Calculated properties

Compound  Symmetry  measured  Functional  Formation energy [eV/atom]
IrGeAs  Pmn2_1  -  r2SCAN+rVV10  -0.4
Ti3Pb  P6_3/mmc  -  r²SCAN  -0.1
Y4Ir7Ge6  Im-3m  -  r²SCAN  -0.9
Sr5Ag2O8  I4/mmm  -  r²SCAN  -2.1
GaMoO3  C2/c  -  r2SCAN+U  -2.0
ullmannite-type IrSbS  -  -  r2SCAN+rVV10  -0.6
Dy4PdGa12  Im-3m  -  r²SCAN  -0.7
Cs2RuO4  Pnma  -  r²SCAN  -1.5
Mg3SeS2  P-3m1  -  HSE  -1.5
Ta6Nb5  C2/m  -  r2SCAN+rVV10  0.0
Sb2OSeS  C2/m  -  r2SCAN+rVV10  -0.7
Mg2Hg  Pnma  Mg2Hg (phase not stated): formation enthalpy = -79.9 kJ/mol (298 K, Knudsen effusion mass spectrometry)  r2SCAN+rVV10  -0.2
Au2GeTe2Se  Imm2  -  r2SCAN+rVV10  0.0
Ca5Al  Pnma  -  r²SCAN  -0.1
K4ZnW3O12  P2_12_12_1  -  HSE  -2.1
Ba2Te3  I41md  -  r²SCAN  -1.6
LiSnTe2  C2/c  -  r²SCAN  -0.6
Sc4AsSe3  I4/mmm  -  r²SCAN  -1.8
TbCu4In  F-43m  -  r²SCAN  -0.3
GeAs2S6  R3  -  r2SCAN+rVV10  0.0
Ruddlesden-Popper barium orthoplumbate  -  -  r²SCAN  -2.2
Pd4AuIn3  P4/mmm  -  r2SCAN+rVV10  -0.5
CuHgSI  Pna2_1  -  r2SCAN+rVV10  -0.3
Sb8S3  R-3m  -  optB86b-vdW  -0.1